| Compound | Case | Method | Remark | Quadrupole coupling C_Q of ¹¹⁵In [MHz] |
|---|---|---|---|---|
| melt-quenched amorphous InGaZnO4 (quench rate 3 K/ps) | In atom (bonded to 5 O and 1 H; to 6 O without the defect; 2.03 Å from the defect) at an O vacancy holding one H (charge +1; as H on metal; the missing O was bonded to 1 In and 2 Ga; nearest metals Ga at 1.5 Å, Ga at 2.0 Å, In at 2.5 Å, In at 3.2 Å and Ga at 3.6 Å) | HSE06 on r2SCAN geometries | such values missed their lab check, which had only other elements; a learned potential made the glass; includes a lasting rearrangement of the glass | -235 |